When CH3C(CH)C(CH2)CH3(a) → CH3C(C)C(CH2)CH3(a) + H(a) on the Ru(10-15) facet is calculated with rev-vdW-DF2 (remark: this method missed its lab check), the activation energy from the adsorbed reactant is 0.21 eV.
When an inhibitor layer of butyltrihydroxysilane (bound by Si(nBu)(OH)3 + OH* → SiC4H11O3* + H2O) on non-crystalline Al2O3 with 7.2 surface OH groups per square nanometer (A = 1.11 nm² per cell) is calculated with r2SCAN+rVV10 (remark: this method missed its lab check on layers' densities and losses; one patch of a glass that a learned potential made; sensitive to the site; the slab has a lower form), the coverage at saturation, defined by site exhaustion or by further molecules gaining over 1.2 eV less than the first is 3.6 molecules per nm².
We ran HSE06 on r2SCAN+rVV10 geometries on wz-Al0.75Sc0.25N with a cation-site Ga concentration of 25% (zero stress, single Al24Sc12Ga12N48 SQS, lowest-energy unconstrained switching path found, 48 f.u. reversed) and found that its calculated band gap (at the transition state) is 4.0 eV.
We ran r2SCAN on a Pd interstitial (Pd_i) in distorted-rutile niobium(IV) oxide in I41/a, No. 88 (remark: this charge state isn't settled) and found that its nearest-neighbor Pd-O distance (charge state +4) is 1.97 Å and its nearest-neighbor Pd-O distance (charge state 0) is 2.00 Å.
We ran detailed balance with unit sticking on rev-vdW-DF2 on CH3CH2CH2CH3 adsorbed on Al-terminated RuAl(100) (remark: this method missed its lab check on binding energies) and found that its log10 of the thermal desorption rate constant k_des in s⁻¹ at 200 °C is 11.9, its log10 of the thermal desorption rate constant k_des in s⁻¹ at 300 °C is 12.5 and its log10 of the thermal desorption rate constant k_des in s⁻¹ at 400 °C is 12.8.
When a Zn atom (bonded to 4 O; to 5 O without the defect; 2.61 Å from the defect) at an O vacancy holding one H (charge +1; as H on metal; the missing O was bonded to 1 In, 1 Ga and 2 Zn; nearest metals Ga at 1.9 Å, Zn at 2.0 Å, In at 2.3 Å, Zn at 2.6 Å and Ga at 3.5 Å) in low-density amorphous structure of InGaZnO4 at 5.53 grams per cubic centimetre is calculated with LAK on r2SCAN geometries (remark: such values missed their lab check; a learned potential made the glass), the nuclear quadrupole coupling constant C_Q of ⁶⁷Zn is -8.7 MHz.
We ran r2SCAN-D4//ωB97X-D3(BJ) on the ionizing electron–AgCl(N2) collision producing AgCl + N2⁺ + 2e in the gas phase (remark: not checked against measurements) and found that its thermochemical onset at 0 K is 16.25 eV.
We ran rev-vdW-DF2 on SiHI3(a) → SiI3(a) + H(a) on the Cu(111) facet (remark: this method missed its lab check; it probably has a faster way to split; no saddle was found on the path; further bonds break past the saddle) and found that its maximum energy along the proposed reaction path, relative to the adsorbed reactant is 0.18 eV and its barrier along the proposed path, relative to the gas-phase reactant is -0.68 eV.
We ran ωB97M-V//ωB97X-D3(BJ) on gaseous PtCl4⁺ (doublet, rearranged, cation of: platinum tetrachloride) (remark: a ground state's spin is unsure) and found that its quartet–doublet electronic energy gap (EQ − ED) is 0.36 eV.
When C on Ge's site in diamond-cubic Ge in Fd-3m (neutral) is calculated with r2SCAN + T-matrix (remark: not checked against measurements), the resonant frequency of phonon–defect scattering is 3.8 THz.
When Si on the Ti site (SiTi) in hexagonal Ti5Si3 (pentatitanium trisilicide) in P63/mcm, No. 193 (Wyckoff multiplicity 6, site symmetry m2m) is calculated with PBEsol + dilute-defect thermodynamics (remark: not checked against measurements), the E_f^eff (300 °C, stoichiometric) is 4.06 eV, the effective formation energy at 300 °C with 0.2 at.% excess Si is 1.74 eV and the effective formation energy at 300 °C with 0.2 at.% excess Ti is 5.51 eV.
When the gas-phase addition VOCl3 + SiH4 → VH(SiH3O)Cl3 is calculated with PW6B95-D3(BJ)//ωB97X-D3(BJ) (remark: not checked against measurements), the activation enthalpy at 298 K relative to the separated reactants on the singlet surface is 96.6 kJ/mol.
We ran optB88-vdW//r2SCAN+rVV10 on the reaction O-H* + Hf(OiPr)4 → O-Hf(OiPr)3* + iPrOH (Hf(OiPr)4 = tetraisopropoxohafnium) on amorphous Ta2O5 with 4.7 OH per nm² (1.27 nm² cell) (remark: not checked against measurements; one patch of a glass that a learned potential made; the path is probably at a poor site; the slab has a lower form) and found that its E(adsorbed products) − E(separated reactants) is -2.33 eV, its ΔEr for non-interacting reactants going to non-interacting products is -1.65 eV, its ΔEr for non-interacting reactants going to non-interacting products, with the surface annealed is -2.30 eV and its energy of desorption of the volatile product is 0.68 eV.
We ran r2SCAN-D4//ωB97X-D3(BJ) on the gas-phase dissociative electron attachment e⁻ + TaEtCl2 → TaEtCl + Cl⁻ (remark: not checked against measurements; a ground state's spin is unsure) and found that its thermochemical onset at 0 K is 1.29 eV.
When Cu substituting for Co at the Σ5 (310)[001] symmetric tilt grain boundary in fluorite CoSi2 (1 solute atom per 0.89 nm²) is calculated with PBEsol (remark: not checked against measurements), the min E_seg vs. substitutional solute in bulk CoSi2 (E_seg < 0: segregation favored) is -0.73 eV.
We ran r2SCAN on an O atom (neighbours Zn at 1.90 Å (which has 4 O), Zn at 1.99 Å (4 O), Zn at 2.01 Å (4 O), Zn at 2.05 Å (4 O); 2.31 Å from the defect) at interstitial H (charge -1; as H on metal; nearest metals Zn at 1.8 Å, In at 1.9 Å, Zn at 2.0 Å, Zn at 3.0 Å and In at 3.1 Å) in amorphous oxide of In and Zn in the atomic ratio 1:1 (remark: not checked against measurements; a learned potential made the glass; it may ionize in a larger cell; usually not the lowest form at this charge; without the cell's charged background, about 0.2 eV higher per unit of positive charge; with the core hole its sign may differ) and found that its initial-state O 1s core-level binding energy shift relative to the O average in the defect-free film is -0.20 eV and its initial-state O 1s core-level shift (CLS) from the same atom's binding energy in the pristine structure is -0.53 eV.